First-principles data

An O atom (bonded to 1 In and 3 Zn; 3.78 Å from the defect) at an O vacancy (charge 0; the missing O was bonded to 1 In and 3 Zn; nearest metals In at 1.9 Å, Zn at 2.0 Å, Zn at 2.3 Å, Zn at 2.4 Å and In at 2.9 Å) in amorphous oxide of In and Zn in the atomic ratio 1:1 was studied in r²SCAN (remark: such values missed their lab check; a learned potential made the glass; it may ionize in a larger cell), where its ¹⁷O quadrupole coupling C_Q (eQV_zz/h) equals 1.89 MHz and its asymmetry parameter η of the electric field gradient tensor equals 0.32.

An O atom (bonded to 3 In and 1 Zn; 2.54 Å from the defect) at interstitial H (charge -1; as a hydroxyl; nearest metals In at 2.4 Å, Zn at 2.4 Å, In at 2.5 Å, Ga at 2.6 Å and In at 3.1 Å) in In-Ga-Zn oxide (amorphous, 3:2:1 metal atomic ratio) was studied in r²SCAN (remark: not checked against measurements; a learned potential made the glass; metals trap two of the electrons, and in HSE06 such forms are almost never as stable as charge +1; without the cell's charged background, about 0.2 eV higher per unit of positive charge; with the core hole its sign may differ), where its initial-state O 1s core-level binding energy shift relative to the O average in the defect-free film equals -0.51 eV and its ΔEB(O 1s, initial state) with respect to the same site in the defect-free cell equals -0.27 eV.

Within r²SCAN on HSE06 geometries, Si on Ga's site next to Si on Ga's site in zinc-blende GaP (space group F-43m) (charge +1, spin 1/2, about C2v symmetry, nucleus: P with 4 Ga at 2.34 to 2.36 Å, 5.9 Å from the atom with the most spin, mean of 2 alike) (remark: the isotropic part lacks core polarization) is found to have an isotropic ³¹P hyperfine coupling constant of 93.8 MHz and a dipolar ³¹P hyperfine coupling T (A∥ = A_iso + 2T) of 4.15 MHz.

An O atom (bonded to 3 In and 1 Ga; 3.71 Å from the defect) at interstitial H (charge -1; as a hydroxyl; nearest metals Zn at 2.4 Å, Ga at 2.6 Å, In at 2.7 Å, In at 2.8 Å and Ga at 3.0 Å) in In-Ga-Zn oxide (amorphous, 2:3:1 metal atomic ratio) was studied in r²SCAN (remark: not checked against measurements; a learned potential made the glass; it may ionize in a larger cell; metals trap two of the electrons, and in HSE06 such forms are almost never as stable as charge +1; without the cell's charged background, about 0.2 eV higher per unit of positive charge; with the core hole its sign may differ), where its initial-state O 1s core-level binding energy shift relative to the O average in the defect-free film equals -0.20 eV and its ΔEB(O 1s, initial state) with respect to the same site in the defect-free cell equals 0.23 eV.

the reaction Rh(acac)(cod)* → Rh(acac)* + cod* on Rh(211) precovered with 11.2 H per nm² (1.78 nm² cell, acac: acetylacetonate, cod: 1,5-cyclooctadiene) was studied in harmonic transition-state theory on RPBE//rev-vdW-DF2 (remark: a lower path may have been missed; only an estimate, as no saddle converged; may be too fast, as any rise to the separated fragments isn't counted; the reactant is unbound in this method, so this means little), where its log10 k_fwd (s⁻¹) at 200 °C equals 6.7, its log10 k_fwd (s⁻¹) at 300 °C equals 7.8 and its log10 k_fwd (s⁻¹) at 400 °C equals 8.6.

Within ωB97X-D3(BJ), the gas-phase protolysis MoI4 + HCl → MoClI3 + HI is found to have a S(TS) − S(separated reactants) at 298 K and 1 bar on the triplet path of -135.3 J/(mol K) and a zero-point component of ΔH‡ for the S = 1 pathway vs. separated reactants of -3.0 kJ/mol.

An O atom (bonded to 1 Ga and 3 Zn; 3.43 Å from the defect) at an O vacancy with one H 3.4 Å away (charge -1; as H on metal; the missing O was bonded to 3 In and 1 Ga; the metals nearest to the vacant site are Ga at 1.5 Å, Zn at 1.9 Å, Ga at 2.2 Å, Zn at 3.2 Å and Ga at 3.3 Å) in am-InGaZnO4 was studied in r²SCAN (remark: such values missed their lab check; a learned potential made the glass; metals trap two of the electrons, and in HSE06 such forms are almost never as stable as charge +1), where its ¹⁷O quadrupole coupling C_Q (eQV_zz/h) equals -2.38 MHz and its asymmetry parameter η of the electric field gradient tensor equals 0.78.

Within GGA-PBEsol, diffusion of the Si self-interstitial along the coincidence interface of Si-terminated CoSi2(111) with bcc Ta(110) (heterointerface cell of 5:8 surface cells at 24.7°, Ta lattice strained to fit by 0.5% and -1.5%) (remark: the same calculation in r2SCAN missed its lab check; an idealized interface; metastable, as the host can rebuild around the defect; the defect's lowest form includes an antisite, and might come apart) is found to have a segregation energy referenced to the identical defect in bulk CoSi2 (negative values favor segregation) of -0.20 eV.